Calculated properties

We ran r²SCAN+D3(BJ) on CH₄N₂Se in P4/nmm, tetragonal (at 0.5 GPa) and found that its mean atomic volume is 11.5 A^3/atom.